Simulation summary

HSE run on Si vacancy holding 3 added H near the interface of SiO2 on Si0.75Ge0.25(001) with the in-plane lattice of Si, 3.5 angstroms inside the Si0.75Ge0.25 from interface 1 (remark: one site in one model; one charge is only metastable; this method missed its lab check) finished: ε(+1/0) − E_VBM, Si0.75Ge0.25 = -0.20 eV
HISS run on Ni on Si's site near the interface of pseudomorphic Si0.75Ge0.25 on Si(001), 1.9 Å into the Si from interface 1, Si coordination 4 (remark: one site in one model) finished: ε(0/-1) − E_VBM, Si0.75Ge0.25 = 0.46 eV, ε(-1/-2) − E_VBM, Si0.75Ge0.25 = 0.87 eV
TASK run on near-interfacial H_i defect in a heterostructure of HfO2/SiO2 on Si0.75Ge0.25(001) epitaxially strained to Si, 1.4 Å into the amorphous SiO2 from interface 4, the lower (001) face of Si0.75Ge0.25 against SiO2, bonded to 1 Si at charge +1, bonded to 1 Si at charge -1 (remark: one site in one model; one charge is only metastable; its rebonding leaves an atom further out short of a bond; the same calculation in HSE06 missed its lab check) finished: ε(+1/0) − E_VBM, Si0.75Ge0.25 = -0.04 eV